First-principles data

Calculations on PtSbSe (P3m1) with DFT (PBEsol) yield a N(E) within ~0.2 eV of EF of 0.457 states/eV per atom, a Fermi-surface average of vF of 7.080 10⁵ m/s, a G_VRH of 16.40 GPa, a Young's modulus E in the Hill approximation of 45.63 GPa, a C11 of 99.93 GPa and a C12 of 62.96 GPa.
Calculations on a sheet of Se₆Sn₂V (C2/m) (1-layer slab) with r²SCAN+D3(BJ) yield a N(E) within ~0.2 eV of EF of 0.237 states/eV per atom, a spin polarization near the Fermi level of 86.75 % and a maximum local spin moment of 1.285 Bohr magnetons.
With DFT (PBEsol), we obtain for the (0001) surface plane of Ga₄Ir₂Sc (R-3m) (20.7 Å thick film) a N(E) within ~0.2 eV of EF of 0.497 states/eV per atom.
With DFT (r2SCAN), we obtain for the (110) surface plane of AuCaGaIn (Cmc2₁) (8.3 Å thick film) (remark: doubtful) a N(E) within ~0.2 eV of EF of 0.389 states/eV per atom.
With hybrid DFT (HSE06), we obtain for the (001) surface of Pt8Sn (I4/mmm) (7.9 Å film) a N(E) within ~0.2 eV of EF of 0.575 states/eV per atom.
With r²SCAN+rVV10, we obtain for a sheet of Hf₂S₃Se₃Ta (R3) (1-layer slab) a N(E) within ~0.2 eV of EF of 0.433 states/eV per atom.
With DFT (r2SCAN), we obtain for the (110) surface plane of Ba₈Pd₂Pt₃ (C2/m) (15.3 Å thick film) a N(E) within ~0.2 eV of EF of 0.519 states/eV per atom.
Calculations on the (100) surface plane of Ag₃Au₂Pd₂ (C2/m) (8.8 Å thick film) with DFT (r2SCAN) yield a N(E) within ~0.2 eV of EF of 0.260 states/eV per atom.